{"compound": "Ga7N3P3As", "space_group": "Imm2", "method": "PBEsol", "ΔHf [eV/atom]": -0.27}
{"compound": "Na4Au2I5Cl", "space_group": "C2/m", "method": "AM05", "remark": "doubtful: it includes the strain energy of another functional's geometry", "ΔHf [eV/atom]": -0.94}
{"compound": "Zn2GeSiAs4", "space_group": "I-42m", "method": "MACE-MPA-0 (machine-learned potential)", "ΔHf [eV/atom]": -0.16}
{"compound": "Mn2Cu9Sb", "space_group": "P4/mmm", "method": "N12", "remark": "doubtful: it includes the strain energy of another functional's geometry", "ΔHf [eV/atom]": 0.13}
{"compound": "Sn3Se4Te2", "space_group": "P3m1", "method": "r2SCAN+D3(BJ)", "ΔHf [eV/atom]": -0.09}
{"compound": "In5MnPt6", "space_group": "Immm", "method": "SevenNet-0 (machine-learned potential)", "remark": "doubtful: it relaxed to a cell whose proportions differ from the given one's by over 8%", "ΔHf [eV/atom]": -0.42}
{"compound": "I-Cu2WS4", "space_group": "I-42m", "method": "LDA", "remark": "doubtful: it includes the strain energy of another functional's geometry", "ΔHf [eV/atom]": -0.51}
{"compound": "PbHg4SSe4", "space_group": "R3m", "method": "mBEEF", "remark": "doubtful: it includes the strain energy of another functional's geometry", "ΔHf [eV/atom]": -0.05}
{"compound": "Y4BiS3", "space_group": "I4/mmm", "method": "WC", "remark": "doubtful: it includes the strain energy of another functional's geometry", "ΔHf [eV/atom]": -1.73}
{"compound": "Sc2STe2", "space_group": "Cm", "method": "rev-vdW-DF2", "ΔHf [eV/atom]": -1.32}
{"compound": "SrLi4Ge3", "space_group": "P4/mmm", "method": "SevenNet-0 (machine-learned potential)", "remark": "doubtful: it relaxed to a cell whose proportions differ from the given one's by over 8%", "ΔHf [eV/atom]": -0.34}
{"compound": "CsRbPtC2", "space_group": "P3m1", "method": "MS0", "ΔHf [eV/atom]": -0.05}
{"compound": "Mn2AlGa", "space_group": "P4/mmm", "method": "RPA@PBEsol", "remark": "doubtful: it includes the strain energy of another functional's geometry", "ΔHf [eV/atom]": -0.15}
{"compound": "Zr2Co3Ni", "space_group": "R-3m", "method": "rVV10", "ΔHf [eV/atom]": -0.36}
{"compound": "Mg2BeCd2HgTe6", "space_group": "Pm", "method": "PET-OMat-S (machine-learned potential)", "ΔHf [eV/atom]": -0.50}
{"compound": "TiSnSSe3", "space_group": "Cm", "method": "rev-vdW-DF2", "ΔHf [eV/atom]": -0.74}